crystal & case & theory & remark & result \\
\hline
H2O2 adsorbed on amorphous SiO2 with 4.1 OH per nm² & coverage 0.69 per nm², intact & r2SCAN+rVV10 & one small patch, and a learned potential made the glass; the surface is metastable, as it has a lower form & net Bader charge on the adsorbate 0.01 e; vacuum level shift on adsorption 0.21 eV \\
Hf(NEt2)4 adsorbed on bare Cu(111) & coverage 0.67 per nm², intact & r2SCAN+rVV10 & - & net Bader charge on the adsorbate 0.01 e; work function change on adsorption -0.94 eV \\
AlCl3 adsorbed on TiN(111), with a full layer of NH in the places of the next N & coverage 1.08 per nm², intact & r2SCAN+rVV10 & an idealized termination; a bond of the surface opens & net Bader charge on the adsorbate 0.02 e; work function change on adsorption 2.45 eV \\
H2O on Si(111) whose top Si atoms each carry one CH3 & 0.87 intact molecules per nm² & r2SCAN+rVV10 & - & net Bader charge on the adsorbate -0.01 e; vacuum level shift on adsorption -0.18 eV \\